DFT results

r²SCAN gives Ga₆P₃SbAs₂ in Cm an average volume per atom of 22.4 Å³ per atom.
HSE06 predicts that SrMg2InAl in I4mm has a calculated band gap of 0.00 eV.